Relaxed structures from a DFT study of the reaction HCOOH* → HCO* + OH* on Mo(321) precovered with 3.0 (CH3)3CN per nm²

They can include metastable forms and reference structures, such as a clean host or a free molecule. Learned potentials proposed many of the starting structures, and made any amorphous part.

A slab (C20H45Mo99N5), relaxed in rev-vdW-DF2 with the first 45 atoms held:
169
Lattice="13.6343 0 0 -5.9991 12.2436 0 0 0 27.5" pbc="T T F"
Mo 0 0 6
Mo 2.363 1.36 6
Mo 4.727 2.721 6
Mo 7.09 4.081 6
Mo 9.453 5.442 6
Mo -1.818 6.802 6
Mo 0.545 8.162 6
Mo 2.909 9.523 6
Mo 5.272 10.883 6
Mo 9.271 0.291 6.841
Mo 11.635 1.652 6.841
Mo 0.364 3.012 6.841
Mo 2.727 4.373 6.841
Mo 5.09 5.733 6.841
Mo 7.453 7.093 6.841
Mo -3.818 8.454 6.841
Mo -1.454 9.814 6.841
Mo 0.909 11.175 6.841
Mo 4.908 0.583 7.683
Mo 7.272 1.943 7.683
Mo 9.635 3.304 7.683
Mo -1.636 4.664 7.683
Mo 0.727 6.025 7.683
Mo 3.09 7.385 7.683
Mo 5.454 8.745 7.683
Mo 7.817 10.106 7.683
Mo -3.454 11.466 7.683
Mo 0.545 0.875 8.525
Mo 2.909 2.235 8.525
Mo 5.272 3.595 8.525
Mo 7.635 4.956 8.525
Mo 9.998 6.316 8.525
Mo -1.272 7.677 8.525
Mo 1.091 9.037 8.525
Mo 3.454 10.397 8.525
Mo 5.817 11.758 8.525
Mo 9.817 1.166 9.366
Mo 12.18 2.526 9.366
Mo 0.909 3.887 9.366
Mo 3.272 5.247 9.366
Mo 5.636 6.608 9.366
Mo 7.999 7.968 9.366
Mo -3.272 9.328 9.366
Mo -0.909 10.689 9.366
Mo 1.454 12.049 9.366
Mo 3.109 0.115 10.214
Mo 5.456 1.462 10.238
Mo 7.814 2.84 10.219
Mo 10.177 4.191 10.216
Mo -1.088 5.556 10.215
Mo 1.269 6.911 10.205
Mo 3.643 8.269 10.219
Mo 6.008 9.641 10.217
Mo -5.251 11.006 10.224
Mo -3.058 7.224 11.046
Mo 1.681 9.933 11.034
Mo 12.395 0.428 11.067
Mo 1.123 1.778 11.068
Mo 3.488 3.134 11.097
Mo 5.841 4.489 11.074
Mo 8.2 5.841 11.083
Mo -0.713 8.576 11.066
Mo 4.017 11.283 11.065
Mo 8.026 0.694 11.917
Mo 10.358 2.054 11.851
Mo -0.93 3.439 11.904
Mo 1.476 4.793 11.905
Mo 3.829 6.136 11.888
Mo 6.188 7.489 11.905
Mo 8.561 8.847 11.892
Mo -2.708 10.24 11.917
Mo -0.32 11.579 11.889
Mo 1.833 7.816 12.741
Mo 6.557 10.542 12.747
Mo 6.107 2.343 12.79
Mo 8.402 3.737 12.796
Mo 10.754 5.07 12.753
Mo -0.548 6.468 12.772
Mo 4.21 9.149 12.78
Mo -4.701 11.849 12.772
Mo 3.674 1.019 12.866
Mo 8.78 6.692 13.448
Mo -0.121 9.43 13.441
Mo 12.902 1.274 13.462
Mo 1.524 2.642 13.525
Mo 3.997 3.922 13.545
Mo 4.602 12.166 13.463
Mo 6.308 5.31 13.598
Mo -2.567 8.065 13.584
Mo 2.209 10.769 13.558
Mo 1.934 5.631 14.228
Mo 6.737 8.265 14.204
Mo -4.668 9.638 14.248
Mo -2.093 10.953 14.246
Mo 6.165 0.09 14.291
Mo 8.66 1.493 14.251
Mo 10.883 2.893 14.349
Mo -0.389 4.278 14.328
Mo 4.2 6.898 14.251
N 3.246 2.232 14.579
N 5.97 6.646 15.301
N -2.908 9.383 15.334
N 1.982 12.014 15.309
N -1.546 3.58 15.794
C 3.34 1.985 16.043
H 5.477 2.485 16.034
H 2.955 9.503 16.041
H -3.109 12.086 16.008
H 5.088 0.71 16.121
H 1.457 0.875 16.08
H 4.524 11.416 16.11
C 2.491 0.779 16.447
H 8.402 6.665 16.415
H -3.143 6.909 16.358
H -1.421 7.337 16.425
C 4.791 1.738 16.461
H 1.708 3.307 16.545
H 3.279 4.125 16.459
H 7.815 4.989 16.48
H 1.251 9.674 16.509
C 2.411 11.527 16.652
H 10.025 0.73 16.839
C 2.777 3.204 16.788
C 6.261 6.488 16.751
C -2.745 9.021 16.767
C 2.272 10.001 16.751
H 5.408 4.502 16.894
C 7.699 5.989 16.928
C -2.404 7.535 16.883
H -0.675 9.663 16.857
C 3.882 11.884 16.883
H 6.664 8.638 16.951
H 8.749 8.752 17.043
H 12.035 1.286 17.148
H 9.945 2.906 17.274
C -1.576 3.471 17.259
H 4.263 5.816 17.284
H 4.998 8.162 17.347
H 0.012 1.988 17.39
C 5.306 5.478 17.386
C 6.052 7.854 17.43
C -1.609 9.824 17.412
H -4.312 10.4 17.417
H -1.829 10.902 17.419
H 2.489 0.653 17.543
H 10.241 4.65 17.458
C -4.063 9.329 17.49
H 7.609 1.059 17.631
H 4.903 1.718 17.557
H 0.36 4.423 17.6
H -1.013 5.547 17.608
H 0.499 11.902 17.632
C 12.587 2.083 17.664
C 10.609 3.654 17.74
C 1.551 12.206 17.727
H 2.52 9.656 17.769
H 2.889 3.099 17.879
C -0.688 4.545 17.905
H -2.372 7.23 17.941
H 4.228 11.525 17.867
H 7.977 5.938 17.993
H 5.527 5.357 18.459
H 6.324 7.813 18.497
H -1.453 9.501 18.454
H -4.001 9.06 18.557
H 1.899 11.925 18.733
H 12.495 1.936 18.752
H 10.539 3.546 18.835
H -0.735 4.471 19.003
